First-principles data

PBE run on Ca2AsBr in R-3m finished: ρ = 3.38 g/cm^3, energy relative to the most stable decomposition products = -39 meV atom⁻¹, atomization energy per atom = 3.60 eV/atom